In experiments on GaSe (phase not stated), the hole mass is 0.5 m_e (density-of-states, approximate value, p-type, Hall constant).
Task: estimate the optB88-vdW result for γ-gallium selenide ([11-20] axis strained uniaxially by +1.5%).
Answer: directional harmonic mean hole mass ⟨1/m_h*⟩⁻¹ 0.264 m0

Task: estimate the LDA result for LiRhSbY [F-43m, cubic].
Answer: directional harmonic mean hole mass ⟨1/m_h*⟩⁻¹ 0.297 m0

Q: What does r²SCAN give for KO6OsW [P312, trigonal]?
A: The directional harmonic mean hole mass ⟨1/m_h*⟩⁻¹ is 1.545 m0 and the median ħω of optical transitions is 5.977 eV.

Task: estimate the vdW-DF-C09 result for ZnHF [Pmn21] (on the lattice of MgHF).
Answer: directional harmonic mean hole mass ⟨1/m_h*⟩⁻¹ 0.609 m0

Task: estimate the r²SCAN+rVV10 result for C2N4O4S3 [C2/c] (-1% biaxial strain in the (001) plane).
Answer: directional harmonic mean hole mass ⟨1/m_h*⟩⁻¹ 2.865 m0, energy relative to the unstrained structure 0.283 meV per atom and average of the two in-plane principal stresses (tension taken as positive) -0.332 GPa

Q: What does LDA give for AgF6S16Sb [C2/c, monoclinic] (under 1 GPa pressure)?
A: The directional harmonic mean hole mass ⟨1/m_h*⟩⁻¹ is 2.212 m0.

Task: estimate the LDA result for ZnSc2SnO6 [R3].
Answer: directional harmonic mean hole mass ⟨1/m_h*⟩⁻¹ 1.803 m0

Task: estimate the r²SCAN result for CaSbAsO6 [P-31m] (on the lattice of SrSbAsO6) (remark: doubtful: two programs disagree under PBEsol).
Answer: directional harmonic mean hole mass ⟨1/m_h*⟩⁻¹ 6.412 m0

Task: estimate the rev-vdW-DF2 result for W4TeS7 [R3m].
Answer: directional harmonic mean hole mass ⟨1/m_h*⟩⁻¹ 0.834 m0

Q: What does vdW-DF3-opt2 give for Al6Si5 [R-3c]?
A: The directional harmonic mean hole mass ⟨1/m_h*⟩⁻¹ is 0.356 m0.

Task: estimate the r²SCAN+rVV10 result for GaAl5P4As2 [Cm] (+2% biaxial strain in the (001) plane, other dimensions held).
Answer: directional harmonic mean hole mass ⟨1/m_h*⟩⁻¹ 0.355 m0

Task: estimate the r²SCAN+D3(BJ) result for C6H4Br2O2Se [Pc, monoclinic] (under 0.5 GPa pressure) (remark: doubtful: two programs disagree under rVV10).
Answer: directional harmonic mean hole mass ⟨1/m_h*⟩⁻¹ 4.575 m0

Q: What does AM05 give for SSe2Y2 [C2/m, monoclinic]?
A: The directional harmonic mean hole mass ⟨1/m_h*⟩⁻¹ is 0.544 m0.

Q: What does r²SCAN+D3(BJ) give for arsenic triselenide (As2Se3) [Pnma, orthorhombic]?
A: The directional harmonic mean hole mass ⟨1/m_h*⟩⁻¹ is 0.765 m0.

Q: What does PBEsol give for AsB4P2Sb [Pm, monoclinic] (+3% shear deformation between [010] and [001]) (remark: doubtful: the gap is so narrow that the bands may be inverted)?
A: The directional harmonic mean hole mass ⟨1/m_h*⟩⁻¹ is 0.335 m0.

Q: What does r²SCAN give for Al3B4N7 [R3m, rhombohedral] ([11-20] axis strained uniaxially by +0.5%)?
A: The directional harmonic mean hole mass ⟨1/m_h*⟩⁻¹ is 0.869 m0, the energy relative to the unstrained structure is 0.211 meV per atom and the uniaxial stress σ (positive in tension) is 2.001 GPa.